formula; space group; system; theory; remark; result
reaction HF + Si(NH2)3(OSi(OH)3) → Si(OH)(NH2)3 + SiF(OH)3 in aqueous solution; -; 1 M undissociated species in pure water, implicit solvent only; DLPNO-CCSD(T)/CBS//B3LYP-D4 plus ωB97M-V/SMD solvation; "checked against only a few measurements; the continuum hydrates HF too weakly"; ΔrG(25 °C) -28.8 kJ/mol
(0001) face of beta-Si3N4 carrying 6.0 NH2 sites and 6.0 NH sites per nm²; -; "band of the antisymmetric Si-N stretch of N bonded to two C and Si (mixed with the symmetric N-C stretch of CH3 bonded to N; one mode per cell) at the reacting site after the step N-H* + SiMe2(NMe2)2 → N-SiMe(NMe2)2* + CH4, in-plane cell area of 1.5 nm²"; DFT (PBEsol); the product may have lower forms; mean length of the bonds involved in the stretch 1.744 Å
θ-Al2O3; C2/m; N on O's site, on the O site with 3 Al neighbours at a mean 1.83 Å, net spin 1 μB at charge +2 and 0 μB at charge +1, in a metastable form at charge +1; HISS; -; "ΔQ in the one-dimensional configuration coordinate diagram (+2/+1) 2.84 amu^½ Å; largest single-atom relaxation between charge states +2 and +1 0.40 Å"
free-standing (101) slab of polar orthorhombic (Pca21) Hf0.5Zr0.5O2 with 8 cation layers; -; each surface takes up 3 O as peroxide per 37 Å² cell, polar direction c, Hf and Zr ordered in alternate layers; r2SCAN+rVV10; not checked against measurements; "effective coordination number in cation layer 1, counted from the positively polarized surface 6.5; effective coordination number in cation layer 2, counted from the positively polarized surface 7.1; effective coordination number in cation layer 3, counted from the positively polarized surface 6.4; effective coordination number in cation layer 4, counted from the positively polarized surface 6.1; effective coordination number in cation layer 5, counted from the positively polarized surface 6.3; effective coordination number in cation layer 6, counted from the positively polarized surface 6.6"